Calculations on Ba2O2F2 (C2/m) with hybrid DFT (HSE06) yield a theoretical smallest direct band-gap energy Eg,dir of 5.07 eV and a theoretical E_gap with SO coupling of 5.07 eV.